Computed values

crystal; system; functional; remark; work-function modification Δϕ due to the coating [eV]
bare (100) surface of TiN; ordered monolayer of the carboxylic acid C7H5F9O2 (R-COOH → RCOO* + ½ H2, R = 1H,1H,2H,2H-perfluorohexyl), 3.2 molecules/nm², 2 per cell; rev-vdW-DF2; "this kind of calculation missed its lab check; such changes were mostly too negative"; 1.14